First-principles data

Crystal & Space group & System & Method & Remark & Result \\
\hline
silica & - & Si PKA, low-quartz structure, struck atom bound to 4 O, 0 K box of 180 atoms, launched at one neighbour ca. 3° off their bond line, 3° off a direct hit on a bonded atom and 109° off the c axis, O lying 1.6 Å ahead at a lateral offset of 0.1 Å & r²SCAN molecular dynamics & - & greatest kinetic energy of any other atom (after a recoil of 29.7 eV) 16.8 eV \\
clean Si(100)-p(2×2) surface with asymmetric dimers & - & Br atom (bonded to Si of the surface) of reacted SiBr4 (split into Br3Si (on Si) and Br (on Si)), at a coverage of 0.85/nm² & PBEsol ΔSCF on r²SCAN+rVV10 geometries & its lab check passed, but had no case like this; other products may be lower & core-level Br 3d5/2 binding energy (from the vacuum level of the adsorbate-free surface, calibrated to one measured line) 74.12 eV \\
aniline adsorbed on bare β-Ga2O3(010) & - & molecular adsorption, coverage 0.73 nm⁻² & RPBE-D3//r²SCAN+rVV10 & the surface is metastable, as it has a lower form & adsorption energy (negative if bound) -1.80 eV \\
H$_3$PO$_4$ pathway for Si–N cleavage of the SiO_xN_y model cluster Si(OSiH$_3$)(NH$_2$)$_2$-NHSiH$_3$ in water & - & microsolvated by 3 extra waters, 1 mol/L etchant, associative route & ωB97M-V/SMD//B3LYP-D4 & this method missed its lab check; the change with temperature is unreliable; probably overstates the barrier, as another protonated group would leave first; ωB97M-V's Si-N barriers are far below those from measured etch rates & Gibbs energy barrier at 80 °C (largest rise from the reactants or any minimum reached first) 46.2 kJ/mol; log10 of the Eyring rate per bond in s⁻¹ (80 °C, 1 mol/L of etchant) 6.0; Gibbs energy barrier at 160 °C (largest rise from the reactants or any minimum reached first) 49.3 kJ/mol; log10 of the Eyring rate per bond in s⁻¹ (160 °C, 1 mol/L of etchant) 7.0 \\
melt-quenched amorphous InGaZnO$_4$ (quench rate 270 K/ps) & - & O atom (bonded to 1 In and 2 Ga at 1.84 to 2.24 Å), pristine, quenched model 3 & r²SCAN & such values missed their lab check; a learned potential made the glass & quadrupole coupling C_Q of ¹⁷O 4.10 MHz; field-gradient asymmetry η 0.13 \\
a shorted capacitor of tetragonal (P4mm) BaTiO3 (001) between VN(001) electrodes & - & 17 cation planes thick, ending in TiO2, rock-salt VN strained to fit the film, abrupt single-domain model & RPBE on r²SCAN+rVV10 geometries & not checked against measurements; carriers spilled into the film in r2SCAN+rVV10, so barriers and fields reflect a pinned band edge, not the interface & out-of-plane electric field in the film (negative if it opposes the polarization) -0.3 MV/cm \\
gas-phase reaction Ti(C5Me5)(OMe)3 + HF → TiF(OMe)3 + C5Me5H & - & - & ωB97M(2)//PBE0-D3(BJ) & not checked against measurements; the barrier from the reactants' complex may be much higher & activation enthalpy at 298 K (one step, from separated reactants) 83.5 kJ/mol \\
α-arsenic triselenide & - & boron interstitial & r²SCAN+rVV10 with HSE06 band edges & a lower state may be missing & transition level above valence band (+1/0) 1.00 eV; transition level below conduction band (+1/0) 1.00 eV; transition level above valence band (0/-1) 1.27 eV; transition level below conduction band (0/-1) 0.73 eV \\
gas-phase proton-transfer reaction InF$_3$ + N$_2$H$_4$ → In(NH$_2$NH)F$_2$ + HF & - & - & collision-limit rate theory on ωB97M-V//ωB97X-D3(BJ) & this method missed its lab check on rates; no saddle was found, and the real rate may be far lower; the pair may be trapped as a complex & log10 of an upper bound on the reaction probability per collision (100 °C, high-pressure limit) -4.1; log10 of an upper bound on the reaction probability per collision (200 °C, high-pressure limit) -3.2; log10 of an upper bound on the reaction probability per collision (300 °C, high-pressure limit) -2.7; log10 of an upper bound on the reaction probability per collision (400 °C, high-pressure limit) -2.2 \\
carbon & No. 227 & substitutional sodium, defect charge +1, spin moment 2 μ$_B$, concentration 1·10²⁰ cm⁻³, RTA solution at T = 300 K, neglecting scattering by free electrons and holes & r²SCAN + T-matrix and Boltzmann transport & this method missed its lab check on dopants that give free carriers; leaves out scattering by the defect's spin or reorientation; rough, as its spin state depends on the k-points & phonon frequency (below which 50% of the heat is carried) 9.1 THz; phonon mean free path (below which 50% of the heat is carried) 250 nm \\
Ga-P bond breaking by H2O in the water-solvated Ga(OH)$_2$(H$_2$O)-PH$_2$ cluster model of GaP & - & 1 further explicit water, in pure water, hydrolysis & ωB97M-V/C-PCM//B3LYP-D4 & this method missed its lab check; the metal has fewer neighbors than in many solids, so may react far more easily than its film; the metal may hold too few waters; ωB97M-V's barriers on metals are below measured ones & Gibbs energy barrier at 25 °C (largest rise from the reactants or any minimum reached first) 77.3 kJ/mol; log10 of the Eyring rate per bond in s⁻¹ (25 °C, in pure water) -0.8 \\
amorphous InGaZnO_x (In/Ga/Zn molar ratio 1/3/2) & - & Ga atom (with a share of the trapped electrons; neighbours O at 1.90, 1.92 and 1.93 Å; nearest metal Ga at 2.57 Å; 1.55 Å from the defect) at an O vacancy (charge 0; the missing O was bonded to 2 Ga and 1 Zn; nearest metals Ga at 1.5 Å, Ga at 1.8 Å, Zn at 2.7 Å, Ga at 3.4 Å and Zn at 3.5 Å) & LAK on r²SCAN geometries & such values missed their lab check; a learned potential made the glass & quadrupole coupling C_Q of ⁷¹Ga -16.3 MHz; field-gradient asymmetry η 0.46 \\